At the rev-vdW-DF2 level, Zr2GeBiTe2 (space group P-4m2, No. 115) (remark: without LO-TO splitting) shows a highest zone-center phonon of 204 cm-1.
At the SevenNet-l3i5 (machine-learned potential) level, NaLaSeSO8 (space group P3m1, No. 156) (remark: without LO-TO splitting) shows a highest zone-center phonon of 1041 cm-1.